Simulation summary

low-density a-InGaZnO4 (ρ = 5.24 g/cm³), In atom (bonded to 5 O; 3.41 Å from the defect) at interstitial H (charge -1; as H on metal; nearest metals Ga at 1.6 Å, In at 2.7 Å, Ga at 2.7 Å, Ga at 2.9 Å and Zn at 2.9 Å)
functional: DFT (r2SCAN)
remark: such values missed their lab check, which had only other elements; a learned potential made the glass; usually not the lowest form at this charge
¹¹⁵In nuclear quadrupole coupling constant (C_Q): 243 MHz
η_Q: 0.80

h-BN (monolayer, free-standing), defect: H_N
functional: hybrid DFT (HSE06)
remark: depends on the cell's size; a lower bound, as the guest's own compounds aren't counted; not checked against measurements
formation energy of the neutral defect under B-rich conditions, with μ_H referenced to H2 gas: 3.51 eV
formation energy of the neutral defect under N-rich conditions, with μ_H referenced to H2 gas: 6.18 eV

amorphous SiO2 with 4.1 OH per nm², reaction Ru(tmm)(CO)3 → Ru(tmm)(CO)2* + CO (Ru(tmm)(CO)3 = tricarbonyl(trimethylenemethane)ruthenium) at a full inhibitor layer of (3-aminopropyl)triethoxysilane (bound by APTES + H* → SiC7H18NO2* + C2H6O; 1.4 per nm²), less one molecule per cell,, 1.45 nm² cell
functional: r2SCAN+rVV10
remark: not checked against measurements; one patch of a glass that a learned potential made; the slab has a lower form
transition-state energy relative to the separated reactants: 1.03 eV
energy barrier with respect to the adsorbed state: 1.81 eV
inhibitor-induced shift in transition-state energy (inhibited minus uninhibited surface, each at its best site): -0.01 eV
ΔE_r for forming the adsorbed products from the non-interacting reactants: 0.70 eV
overall energy change of reaction from isolated reactants to isolated products: 1.08 eV

N2H4/Ir(111), clean surface, not dissociated, surface concentration 0.98E14 cm-2
functional: vdW-DF2
remark: the same calculation in r2SCAN+rVV10 missed its lab check
adsorption energy, negative when adsorption is favourable: -1.01 eV

pre-reaction complex of the gas-phase protolysis TaF5 + (CH3)3CNH2 → Ta((CH3)3CNH)F4 + HF, multiplicity: singlet
functional: ωB97X-D3(BJ)
H–F separation for the bond created by the reaction: 2.55 angstrom
MBO of the H–F bond that forms in the reaction: 0.00

gas-phase dissociative ionization e⁻ + MoEtCl3 → MoCl3⁺ + C2H5 + 2 e⁻
functional: PBE0-D3(BJ)//ωB97X-D3(BJ)
remark: not checked against measurements
thermochemical onset at 0 K: 11.14 eV

m-HfO2, complex formed by the H interstitial and the N interstitial, charge +2, C1 symmetry, local vibrational mode: the 2nd highest of 4, a bend or wag of H across its bond to N
functional: HSE06 at r2SCAN's lattice
remark: the structure may be metastable in r2SCAN
mode frequency (harmonic): 1423 cm-1

CO(ads) layer on Mo2N(001) (β phase, Mo/N-term.), simulation cell of 1.08 nm² in the surface plane
functional: rev-vdW-DF2
work function Φ at 9.3 nm⁻²: 5.61 eV
mean Bader charge per adsorbate at 9.3 per nm²: -0.27 e
work function Φ at 11.1 nm⁻²: 5.65 eV
mean Bader charge per adsorbate at 11.1 per nm²: -0.25 e
work function Φ at 12.0 nm⁻²: 5.87 eV
mean Bader charge per adsorbate at 12.0 per nm²: -0.36 e

non-crystalline In–Ga–Zn oxide with [In]:[Ga]:[Zn] = 1:3:2, O atom (neighbours Zn at 1.95 Å (which has 4 O), Zn at 2.04 Å (4 O), In at 2.10 Å (5 O), In at 2.14 Å (6 O)), defect-free, melt-quenched sample 2
functional: LAK ΔSCF on r2SCAN geometries
remark: not checked against measurements; a learned potential made the glass
O 1s core-level binding energy shift relative to the O average in the defect-free film: -0.44 eV

pristine TiN(100), reaction MoO2Cl2 → MoO2Cl* + Cl* at a full inhibitor layer of acetylacetone (enol) (bound by Hacac → C5H7O2* + ½ H2; 3.4 per nm²), 10 Pa gas pressure, 1.78 nm² cell
functional: transition-state theory on rev-vdW-DF2//r2SCAN+rVV10
remark: not checked against measurements; the adsorbed precursor is ionized, so this holds only at about one per cell; the product can fall back, so it assumes a further step that takes 1 s; with estimated vibrations
lg(r_net / s⁻¹) per site, competing pathways excluded, T = 250 °C: -9.2
lg(r_net / s⁻¹) per site, competing pathways excluded, T = 400 °C: -10.2
lg(r_net / s⁻¹) per site, competing pathways excluded, T = 550 °C: -10.9

the gas-phase silylation Al(CH3)2Cl + SiH2Cl2 → Al(SiHCl2)(CH3)Cl + CH4
functional: ωB97X-D3(BJ)
R_Al–C (reacting bond in reactant 1): 1.94 angstrom
Mayer bond order of the first reactant's reacting aluminum–carbon bond: 1.10
q_Hirshfeld(Al) in the first reactant: 0.58 e
separation between the H and Si atoms of the second reactant's reacting bond: 1.47 angstrom
Mayer bond order (MBO) of the reactive H–Si bond in the second reactant: 0.94

structurally distorted (100)-oriented cubic TaN with a bare surface, Si atom (in C6H15NSi; bonded to H and N, and to N and 3 Ta of the surface) of reacted SiH3(NiPr2) (split into C6H16NSi (on N and Ta) and H (on Ta)), adsorption density 0.65 nm⁻²
functional: r2SCAN ΔSCF on r2SCAN+rVV10 geometries
remark: not checked against measurements; the thin slab distorts; the surface is metastable, as it has a lower form; the slab is probably too thin, so it may be 0.4 eV off; other products may be lower
vacuum-referenced Si 2p3/2 BE shift (adsorbate-free substrate's work function added) from the gas-phase SiH3(NiPr2) value for Si with bonds to 3 H and N: -2.48 eV
initial-state part of the Si 2p3/2 shift (relative to Si bonded to 3 H and N in gaseous SiH3(NiPr2), after adding the adsorbate-free surface's work function): 0.29 eV
final-state (screening) part of the Si 2p3/2 shift (relative to Si bonded to 3 H and N in gaseous SiH3(NiPr2), after adding the adsorbate-free surface's work function): -2.77 eV

Hf-substituted rutile TiO2 (6 Hf_Ti per 8-f.u. cell), one special quasirandom structure, stress-free, Cm, axes referred to ideal rutile with a ≤ b, single-domain state at 0 K, strain held fixed
functional: r2SCAN+rVV10 with PBEsol's Born charges and ε∞
remark: this method missed its lab check; the cell is polar, so this may be a frozen ferroelectric's response; undoped rutile TiO2 comes out much too soft
large-signal permittivity along c over ±1 MV/cm: 36.4
induced polarization at 1 MV/cm in the stiffer direction along the c axis: 3.13 μC/cm²
capacitive energy density on charging to 1 MV/cm along +c or −c, whichever is dielectrically stiffer: 1.56 J/cm³
field-induced polarization at 1 MV/cm along c (softer field polarity): 3.14 μC/cm²
stored energy density at 1 MV/cm along c (softer field polarity): 1.57 J/cm³

V_O defect in amorphous In-Ga-Zn oxide, In/Ga/Zn = 4/2/3, mean over sites, Fermi level at the conduction band minimum, against ½O2
functional: hybrid DFT (HSE06)
remark: a learned potential made the glass; not checked against measurements; some of its traps are shallow in r2SCAN, and may ionise in a larger cell
formation energy in charge state 0: 3.44 eV

Si(111), with one H on each top Si atom, band of the antisymmetric C-H stretch of CH3 bonded to N (6 modes per cell) at the reacting site after the step Si-H* + Hf(NEtMe)4 → Si-Hf(NEtMe)3* + HNEtMe, 1.2 nm² cell
functional: DFT-PBEsol
remark: not checked against measurements; the product may have lower forms
infrared band strength per cell for out-of-plane polarisation: 32 km/mol

a polycrystalline bcc W interconnect line with a 1 nm nonconducting liner, trench twice as deep as wide, 295 K, diffuse walls, grain length a third of the conductor's width
functional: PBEsol + SOC + a Boltzmann-Landauer line model
remark: not checked against measurements; some of the line model's inputs missed their lab checks
interconnect line resistance per unit length, trench width 12 nm: 2690 Ω/μm

amorphous InZnO_x (In/Zn = 1/3), Zn atom (bonded to 3 O and 1 H; to 4 O without the defect; 1.65 Å from the defect) at an O vacancy holding two H (charge 0; as two H on metals; the missing O was bonded to 1 In and 3 Zn; nearest metals Zn at 2.1 Å, Zn at 2.1 Å, Zn at 2.3 Å, In at 2.3 Å and Zn at 3.2 Å)
functional: DFT (r2SCAN)
remark: such values missed their lab check; a learned potential made the glass
nuclear quadrupole coupling constant C_Q of ⁶⁷Zn: 11.2 MHz
η_Q: 0.38

gaseous Ru(C2H4)(CO)⁻, doublet, anion of: carbonyl(ethylene)ruthenium
functional: ωB97X-D3(BJ)
shortest center-to-ligand Ru-C distance: 1.829 angstrom
maximum centre-to-ligand Ru–C distance: 2.172 angstrom
C-Ru-C2H4 angle: 137 degrees

Ru(0001), with a quarter layer of O in hcp hollows (2×2), C atom (bonded to 3 H and C) of intact adsorbed butanal, coverage 0.99 per nm²
functional: RPBE ΔSCF on r2SCAN+rVV10 geometries
remark: not checked against measurements
core-level C 1s binding-energy shift (relative to C bonded to 3 H and C in gaseous butanal, after adding the adsorbate-free surface's work function): -1.11 eV

NH2/NH-terminated β-Si3N4(0001) (6.0 NH2 nm⁻², 6.0 NH nm⁻²), band of the antisymmetric N-H stretch of NH2 bonded to Si (one mode per cell) at the reacting site before the step N-MoF5* + N2H4 → N-MoF4(NHNH2)* + HF (earlier: MoF6 binds at N-H and loses F as HF; one surface proton had also moved), lateral cell size 1.5 nm²
functional: r2SCAN+rVV10
remark: such values missed their lab check in r2SCAN+rVV10
harmonic normal-mode frequency: 3591 cm-1
anharmonic wavenumber estimated from a Morse potential: 3433 cm-1
harmonic frequency of the deuterated isotopologue (D replacing H): 2646 cm-1

bimolecular gas-phase exchange GaF3 + SiH2Cl2 → GaHF2 + SiHCl2F
functional: r2SCAN-D4//ωB97X-D3(BJ)
remark: not checked against measurements
enthalpy of reaction at 298 K: -92.5 kJ/mol

bixbyite In2O3 (space group No. 206), Hf-for-In substitution, charge +1, on the In site with 6 O at 2.13 to 2.23 Å, atom: In with 6 O at 2.17 to 2.24 Å, 3.4 Å from the defect
functional: PBEsol ΔSCF on r2SCAN geometries
remark: such values missed their lab check, which had only other elements
In 3d XPS chemical shift vs. the equivalent site in the defect-free crystal: 0.43 eV
In 3d BE shift referenced to the mean over In sites in the pristine host: 0.39 eV

non-crystalline In–Ga–Zn oxide with [In]:[Ga]:[Zn] = 4:1:1, O atom (neighbours Zn at 1.96 Å (which has 4 O), In at 2.02 Å (5 O), In at 2.12 Å (6 O)), pristine structure from quench run 2, 1 eV line broadening, absolute energy scale set by the measured peak of ZnO
functional: r2SCAN with a full core hole
remark: not checked against measurements; a learned potential made the glass
O K-edge absorption cross section at the 1st of 3 peaks: 1.06 Mb
O K-edge XAS intensity at the top of peak 2 of 3 (as a cross section): 0.53 Mb
O K-edge NEXAFS cross section at the 3rd of 3 maxima: 0.65 Mb

pristine platinum (111) surface, one impact of a neutral 4 eV Xe atom, projectile launched 45° from the normal, aimed to miss one top-layer platinum atom by 1.09 Å and another by 1.00 Å, 0 K substrate, depths taken from the highest host atom, negative above it
functional: r2SCAN molecular dynamics
remark: one trajectory, not a mean
kinetic energy (KE) of the bombarding particle after 148.6 fs: 1.79 eV
kinetic energy (KE) of the bombarding particle after 178.6 fs: 1.93 eV
kinetic energy (KE) of the bombarding particle after 214.6 fs: 2.28 eV
kinetic energy (KE) of the bombarding particle after 250.6 fs: 2.40 eV
kinetic energy (KE) of the bombarding particle after 322.6 fs: 2.38 eV
kinetic energy (KE) of the bombarding particle after 358.6 fs: 2.35 eV